Task: estimate the HSE06 result for NbMoAl6 (space group P4/mmm, No. 123) (-3% [001] uniaxial strain).
Answer: calculated band gap 0.00 eV

Task: estimate the HSE06 result for V11Fe (space group Immm, No. 71).
Answer: density of states within about 0.4 eV of the Fermi level 1.049 states/eV per atom

Task: estimate the r2SCAN result for La2LuSn2 (space group Immm, No. 71).
Answer: density of states within about 0.2 eV of the Fermi level 0.814 states/eV per atom, shear modulus (Hill average) 36.48 GPa, Young's modulus (Hill average) 90.28 GPa, Poisson's ratio (Hill average) 0.237, longitudinal speed of sound in a polycrystal 3.831 km/s and transverse speed of sound in a polycrystal 2.248 km/s

Task: estimate the HSE06 result for Fe3Al2Sn (space group P-3m1).
Answer: calculated band gap 0.00 eV